Calculations on Si-site C (C_Si) in β-Si₃N₄ (P6₃/m) (charge +1, spin 1/2, about Cs symmetry, nucleus: N with 3 Si at 1.73 Å, 2.8 Å from the atom with the most spin, mean of 2 alike) with PBEsol on HSE06 geometries yield an isotropic part of the nitrogen-14 hyperfine tensor of 0.56 MHz, a nitrogen-14 anisotropic hyperfine parameter (A∥ − a)/2 of 1.27 MHz, a ¹⁴N nuclear quadrupole coupling constant of -2.12 MHz and an atomic spin population (Voronoi partitioning) of 0.020 electrons.
With HSE06, we obtain for interstitial N next to interstitial N in wurtzite GaN (P63mc) (charge +1, spin 1/2, about C1 symmetry, nucleus: N with 1 N at 1.40 Å and 3 Ga at 1.94 to 2.01 Å, 1.4 Å from the atom with the most spin) an isotropic part of the nitrogen-14 hyperfine tensor of -0.70 MHz, a nitrogen-14 anisotropic hyperfine parameter (A∥ − a)/2 of 2.49 MHz, a ¹⁴N nuclear quadrupole coupling constant of 4.32 MHz, an EFG asymmetry parameter η of 0.21, an atomic spin population (Voronoi partitioning) of 0.038 electrons and a l = 1 component of the spin population in the atom's PAW sphere of 0.018 electrons.